Formula; Space group; System; Functional; Remark; Result
rutile MgF2; -; fluorine vacancy (VF); r2SCAN with HSE06 band edges; -; FWHM at 300 K of the luminescence from hole capture by a centre of charge 0 0.89 eV
CaTe2O5; P21/c; Ca on Te's site, site 4e at 0.35 0.14 0.49; r2SCAN with HSE06 band edges; further charges may be stable; photoluminescence linewidth at 300 K for recombination of a conduction-band electron with the defect in charge state -1 0.67 eV